{"compound": "Y4PdGa12", "space_group": "Im-3m, no. 229", "system": "neutral Y monovacancy (V_Y), periodic cell with 34 atoms", "method": "r²SCAN", "DOS within ~0.4 eV of EF [states/eV per atom]": 0.315}
{"compound": "SrCuTeO6", "space_group": "P312, no. 149", "system": "neutral O monovacancy (V_O), periodic cell with 27 atoms", "method": "GGA-PBEsol", "DOS within ~0.4 eV of EF [states/eV per atom]": 0.260, "spin polarisation near the Fermi level [%]": 31.43, "total magnetization of the cell [Bohr magnetons]": 3, "max. atomic spin moment ms [Bohr magnetons]": 0.816}
{"compound": "CuZn2Al", "space_group": "Pmmn", "system": "(100) surface, 8.6 Å film", "method": "HISS", "computed band gap [eV]": 0.00}
{"compound": "Ba2TiRuO6", "space_group": "P4/mmm", "system": "neutral O vacancy (next to 2 Ru), 40-atom cell", "method": "GGA-PBEsol", "DOS within ~0.4 eV of EF [states/eV per atom]": 0.314, "spin polarisation near the Fermi level [%]": -6.07, "total magnetization of the cell [Bohr magnetons]": 2.738, "max. atomic spin moment ms [Bohr magnetons]": 0.844}
{"compound": "La3Pt3P2(010) surface", "space_group": "Cmcm, no. 63", "system": "11.0 Å thin film", "method": "PET-OMAD-S (machine-learned potential)", "E_surf [J/m^2]": 0.84}
{"compound": "NaCl-type ThC(001) surface", "system": "10.6 Å thin film", "method": "GGA-PBEsol", "E_surf [J/m^2]": 0.95}
{"compound": "ordered Sn0.6Si0.2Ge0.2", "space_group": "Imma, no. 74", "method": "HSE", "computed band gap [eV]": 0.00}
{"compound": "SnTiNb2S8", "system": "2D form", "method": "HISS", "DOS within ~0.4 eV of EF [states/eV per atom]": 0.271}
{"compound": "HfCo6Ge4Si2", "space_group": "P312, no. 149", "system": "Pb-for-Ge substitution (Pb_Ge) (site 1 of 3), 1-in-12 replacement", "method": "GGA-PBEsol", "ΔE_sub [eV]": 3.00}
{"compound": "Pb7S2Se2Te3(100) surface", "space_group": "P-1, no. 2", "system": "8.9 Å thin film", "method": "GGA-PBEsol", "E_vac − E_VBM [eV]": 4.60}
{"compound": "ordered Mg0.5Cd0.5S0.5Se0.5(100) surface", "space_group": "Pmn2_1, no. 31", "system": "8.3 Å thin film", "method": "MGGAC", "computed direct band gap [eV]": 3.391}
{"compound": "Mg5Ni", "space_group": "P4/mmm", "system": "(110) surface, 8.8 Å film", "method": "PET-MAD-S 1.6 (machine-learned potential)", "E_surf [J/m^2]": 0.94}
{"compound": "FePt2Mn", "space_group": "Cmmm, no. 65", "method": "GGA-PBEsol", "total magnetic moment per atom [μB per atom]": 1.62}
{"compound": "CrMn2Al(110) surface", "space_group": "P4/mmm, no. 123", "system": "8.0 Å thin film", "method": "GGA-PBEsol", "remark": "doubtful", "nearest-neighbor distance averaged over all atoms [Å]": 2.381, "film thickness t from the outermost nuclear positions [Å]": 6.580, "closest atom–atom distance [Å]": 2.329}
{"compound": "Co3Al(11-20) surface", "space_group": "P-6m2, no. 187", "system": "6.4 Å thin film", "method": "GGA-PBEsol", "DOS within ~0.2 eV of EF [states/eV per atom]": 1.020, "spin polarisation near the Fermi level [%]": -51.05, "max. atomic spin moment ms [Bohr magnetons]": 1.880}
{"compound": "NiFe", "space_group": "R3m, no. 160", "system": "Pt-for-Ni substitution (Pt_Ni) (site 3 of 4), doped with 25% platinum", "method": "AM05", "DOS within ~0.4 eV of EF [states/eV per atom]": 1.081, "spin polarisation near the Fermi level [%]": -55.95, "total magnetization of the cell [Bohr magnetons]": 12.96, "max. atomic spin moment ms [Bohr magnetons]": 2.730}
{"compound": "Mg2LaPd2(100) surface", "space_group": "I4/mmm, no. 139", "system": "6.2 Å thin film", "method": "r2SCAN+SOC", "remark": "doubtful: it includes the strain energy of another functional's geometry", "E_surf [J/m^2]": 1.04}
{"compound": "Sc2HfZn6", "space_group": "P6/mmm", "system": "(10-10) surface, 6.4 Å film", "method": "PET-OMAD-S (machine-learned potential)", "E_surf [J/m^2]": 1.55}
{"compound": "Mg3Y3IrZn2(10-10) surface", "space_group": "P-62m, no. 189", "system": "18.5 Å thin film", "method": "HSE", "E_vac − EF [eV]": 2.97}
{"compound": "Ca2MgO3(11-20) surface", "space_group": "P-3m1, no. 164", "system": "6.5 Å thin film", "method": "sX-LDA", "computed band gap [eV]": 3.43}
{"compound": "ordered Cd0.25Zn0.75S0.5Se0.5", "space_group": "Amm2, no. 38", "method": "PET-OMat-S (machine-learned potential)", "G_VRH [GPa]": 25.45, "modulus of elasticity (Hill average) [GPa]": 66.47, "isotropic Poisson ratio (VRH)": 0.306}
{"compound": "SrRuP", "space_group": "P4/nmm", "system": "(100) surface, 4.0 Å film", "method": "HSE", "DOS within ~0.2 eV of EF [states/eV per atom]": 0.508}
{"compound": "Ga2SSeTe", "space_group": "Cm, no. 8", "method": "HSE", "me* [m_e]": 0.22}
{"compound": "YPtP", "space_group": "P-6m2, no. 187", "method": "sX-LDA", "DOS within ~0.4 eV of EF [states/eV per atom]": 0.320}